Simulation summary

r2SCAN meta-GGA predicts that W–B metallic glass (64 at.% W and 36 at.% B) (remark: a learned potential made the glass; not converged) has a Seebeck coefficient at 300 K of -4.2 μV/K.

r2SCAN meta-GGA predicts that W–Ni metallic glass (73 at.% W and 27 at.% Ni) (remark: a learned potential made the glass; some cells are partly ordered; not converged) has a Seebeck coefficient at 300 K of 3.2 μV/K.

r2SCAN meta-GGA gives amorphous W59Mo33Ta8 (remark: a learned potential made the glass; some cells are partly ordered; not converged) a Seebeck coefficient at 300 K of 2.3 μV/K.

r2SCAN meta-GGA predicts that TaWSi metallic glass (atomic ratio Ta:W:Si = 40:40:20) (remark: a learned potential made the glass; not converged) has a Seebeck coefficient at 300 K of 2.1 μV/K.

r2SCAN meta-GGA predicts that Mo–W–B metallic glass (52 at.% Mo, 33 at.% W and 15 at.% B) (remark: a learned potential made the glass; not converged) has a Seebeck coefficient at 300 K of -2.0 μV/K.

r2SCAN meta-GGA gives Zr–Ti–Si metallic glass (56 at.% Zr, 33 at.% Ti and 11 at.% Si) (remark: a learned potential made the glass; not converged) a Seebeck coefficient at 300 K of 2.9 μV/K.

r2SCAN meta-GGA predicts that Mo–Si metallic glass (63 at.% Mo and 37 at.% Si) (remark: a learned potential made the glass; not converged) has a Seebeck coefficient at 300 K of -0.4 μV/K.

r2SCAN meta-GGA predicts that a-Ta–Zr–N (61 at.% Ta, 26 at.% Zr and 13 at.% N) (remark: a learned potential made the glass; some cells are partly ordered; not converged) has a Seebeck coefficient at 300 K of 2.5 μV/K.